Computed values

With r²SCAN+rVV10, we obtain for ordered MoOI0.5Cl3.5 [P1] (at p = 0.5 GPa) a longest distance from Cl to its first shell of neighbours of 2.308 Å and a change in volume of -3.087 %. Calculations on C6H10Cl4N4Pt [P-1] (at p = 1.5 GPa) with HSE06+D3 yield a longest distance from Cl to its first shell of neighbours of 2.295 Å and a change in volume of -9.022 %. Calculations on C6H16Al2Cl4N2 [P-1] (at p = 0.5 GPa) with r²SCAN+D3(BJ) yield a longest distance from Cl to its first shell of neighbours of 2.114 Å and a change in volume of -3.966 %. Calculations on LiCaCl3 [Cmc21] with HSE06+D3 yield a longest distance from Cl to its first shell of neighbours of 2.762 Å. Calculations on C2Cl16Si6 [P-1] (at p = 3 GPa) with r²SCAN+D3(BJ) yield a longest distance from Cl to its first shell of neighbours of 2.024 Å and a change in volume of -13.60 %. With HSE06+D3, we obtain for C4Cl4S3 [P-1] ((001) biaxial strain, ε = +1.5%) a longest distance from Cl to its first shell of neighbours of 2.034 Å and a strain normal to the (001) plane of -0.684 %. With r²SCAN+D3(BJ), we obtain for C18H10Cl2O2Se2 [P-1] (at p = 1 GPa) a longest distance from Cl to its first shell of neighbours of 1.736 Å and a change in volume of -6.008 %. Calculations on C14H18Au2Cl4N2 [C2/m] ((001) biaxial strain, ε = -0.75%) with HSE06+D3 yield a longest distance from Cl to its first shell of neighbours of 2.672 Å and a strain normal to the (001) plane of 0.400 %.